DFT results

crystal; case; functional; remark; ¹⁷O quadrupolar coupling constant C_Q [MHz]; EFG asymmetry parameter η
a-InGaZnO4 (cooling rate 270 K/ps); "O atom (bonded to 2 Ga and 1 Zn; 3.64 Å from the defect) at an O vacancy (charge +2; the missing O was bonded to 1 In and 2 Zn; nearest metals Zn at 2.6 Å, Zn at 2.7 Å, In at 3.1 Å, Zn at 3.5 Å and Ga at 3.6 Å)"; DFT-r2SCAN; "such values missed their lab check; a learned potential made the glass; includes a lasting rearrangement of the glass"; 4.20; 0.36